{"compound": "BaCuSn₃", "space_group": "I4mm", "system": "(100) in-plane biaxial strain of -0.5%", "method": "DFT-PBEsol", "remark": "without LO-TO splitting", "highest zone-center phonon [cm⁻¹]": 182}
{"compound": "RbO₂Cl", "space_group": "Cmcm", "system": "sheared by +5.4% between the [001] and [100] axes", "method": "r2SCAN+D4", "remark": "without LO-TO splitting", "highest zone-center phonon [cm⁻¹]": 831}
{"compound": "La₂TiTe", "space_group": "R3̄m", "system": "in the La₂IrTe lattice", "method": "PET-OMat-S (machine-learned potential)", "remark": "without LO-TO splitting", "highest zone-center phonon [cm⁻¹]": 177}
{"compound": "Ti3GaC", "space_group": "Cmcm", "method": "DFT-PBEsol", "remark": "without LO-TO splitting", "highest zone-center phonon [cm⁻¹]": 653}